Calculated properties

| Formula | System | Functional | Remark | Total electron-impact ionization cross section at 70 eV [Å²] | Total electron-impact ionization cross section at 100 eV [Å²] | Total electron-impact ionization cross section at 200 eV [Å²] | Total electron-impact ionization cross section at 500 eV [Å²] | Total electron-impact ionization cross section at 1000 eV [Å²] |
|---|---|---|---|---|---|---|---|---|
| gaseous SiCl2(NHMe2) | name: dichloro(dimethylamine)silicon | binary-encounter-Bethe (BEB) theory on Hartree-Fock orbitals with an ωB97M-V threshold | not checked against measurements | 17.3 | 16.6 | 12.9 | 7.40 | 4.45 |
| gaseous Al(iPr)3 | name: triisopropylaluminium | binary-encounter-Bethe (BEB) theory on Hartree-Fock orbitals with an ωB97M-V threshold | not checked against measurements | 28.1 | 27.1 | 21.2 | 12.2 | 7.36 |
| gaseous MoO2H | name: hydridodioxomolybdenum | binary-encounter-Bethe (BEB) theory on Hartree-Fock orbitals with an ωB97M-V threshold | not checked against measurements; Hartree-Fock's electronic state may differ from DFT's | 6.99 | 7.11 | 6.05 | 3.77 | 2.34 |
| gaseous C2F3Br | name: bromotrifluoroethylene | binary-encounter-Bethe (BEB) theory on Hartree-Fock orbitals with an ωB97M-V threshold | not checked against measurements | 8.87 | 9.12 | 7.87 | 4.96 | 3.11 |
| gaseous MoO2S | name: dioxosulfidomolybdenum | binary-encounter-Bethe (BEB) theory on Hartree-Fock orbitals with an ωB97M-V threshold | not checked against measurements; Hartree-Fock's electronic state may differ from DFT's | 9.99 | 9.89 | 8.10 | 4.90 | 3.01 |
| gaseous TeH(NEtMe) | name: (ethylmethylamido)hydridotellurium | binary-encounter-Bethe (BEB) theory on Hartree-Fock orbitals with an ωB97M-V threshold | not checked against measurements | 15.6 | 14.9 | 11.5 | 6.60 | 3.97 |
| gaseous FeBr(CO)2 | name: bromodicarbonyliron | binary-encounter-Bethe (BEB) theory on Hartree-Fock orbitals with an ωB97M-V threshold | not checked against measurements; Hartree-Fock's electronic state may differ from DFT's; a ground state's spin is unsure | 11.6 | 11.6 | 9.72 | 6.06 | 3.78 |
| gaseous Pt(CO)2(PH3) | name: dicarbonyl(phosphine)platinum | binary-encounter-Bethe (BEB) theory on Hartree-Fock orbitals with an ωB97M-V threshold | not checked against measurements; Hartree-Fock's electronic state may differ from DFT's | 15.4 | 15.3 | 12.5 | 7.56 | 4.64 |
| gaseous As(tBu)Cl2 | name: (tert-butyl)dichloroarsine | binary-encounter-Bethe (BEB) theory on Hartree-Fock orbitals with an ωB97M-V threshold | not checked against measurements | 19.8 | 19.1 | 14.9 | 8.59 | 5.17 |
| gaseous Ge(OH)(dmap) | name: (1-dimethylamino-2-propoxo)(hydroxo)germanium | binary-encounter-Bethe (BEB) theory on Hartree-Fock orbitals with an ωB97M-V threshold | not checked against measurements | 20.9 | 20.6 | 16.7 | 9.95 | 6.06 |
| gaseous Hf(MeCp)2Me(OMe) | name: methoxo(methyl)bis(methylcyclopentadienyl)hafnium | binary-encounter-Bethe (BEB) theory on Hartree-Fock orbitals with an ωB97M-V threshold | not checked against measurements; Hartree-Fock's electronic state may differ from DFT's | 37.8 | 36.9 | 29.3 | 17.3 | 10.5 |
| gaseous Ni(CO)3 | name: tricarbonylnickel | binary-encounter-Bethe (BEB) theory on Hartree-Fock orbitals with an ωB97M-V threshold | not checked against measurements; its ionization threshold is unsure; Hartree-Fock's electronic state may differ from DFT's | 10.3 | 10.9 | 10.0 | 6.73 | 4.34 |
| gaseous Ni(OH) | name: hydroxonickel | binary-encounter-Bethe (BEB) theory on Hartree-Fock orbitals with an ωB97M-V threshold | not checked against measurements; Hartree-Fock's electronic state may differ from DFT's | 4.95 | 5.01 | 4.40 | 2.93 | 1.90 |
| gaseous GeMe2 | name: dimethylgermanium | binary-encounter-Bethe (BEB) theory on Hartree-Fock orbitals with an ωB97M-V threshold | not checked against measurements; a structure keeps a stray imaginary mode | 10.0 | 9.42 | 7.11 | 4.02 | 2.40 |
| gaseous Ge(OH)(OiPr) | name: hydroxo(isopropoxo)germanium | binary-encounter-Bethe (BEB) theory on Hartree-Fock orbitals with an ωB97M-V threshold | not checked against measurements | 13.8 | 13.7 | 11.1 | 6.61 | 4.03 |
| gaseous PCl2(NHMe) | name: dichloro(methylamino)phosphine | binary-encounter-Bethe (BEB) theory on Hartree-Fock orbitals with an ωB97M-V threshold | not checked against measurements | 14.1 | 13.6 | 10.6 | 6.16 | 3.70 |